At the HSE06 hybrid DFT level, Cs2Hg2UBr6 in C2/m, #12 shows a calculated energy gap of 2.54 eV. According to HSE06 hybrid DFT, Rb2TiSe3 in P-1, #2 has a calculated energy gap of 2.11 eV. According to HSE06 hybrid DFT, MgAu8Ga2 in P-1, #2 has a calculated energy gap of 0.00 eV. According to HSE06 hybrid DFT, CsLa(SeO3)2 in C2/c, #15 has a calculated energy gap of 5.49 eV.